Simulation summary

compound & system & functional & remark & net GPC (Al, 400 °C) [atoms/nm²] & net GPC (Ni, 400 °C) [atoms/nm²] \\
\hline
Ni(CH$_{2}$CHCH$_{2}$)$_{2}$/Al(CH$_{3}$)$_{3}$/H$_{2}$ thermal ALD of Ni$_{2}$Al$_{3}$ (dosed in that order) on Al-terminated Ni$_{2}$Al$_{3}$(10-11) & doses: 10 Pa for 2 s then 100 Pa for 10 s then 100 Pa for 10 s, with 5 s purges & a mean-field microkinetic model on rev-vdW-DF2 (worse than guessing on published processes) & this model missed its lab check; growth from the precursor alone may be false; the precursor already loosens a ligand as it lands; the model has no sink for the precursor's carbon, so any that stays limits growth; growth, with solid C favoured; the co-reactant alone keeps depositing its own metal & 7.5 & 3.8 \\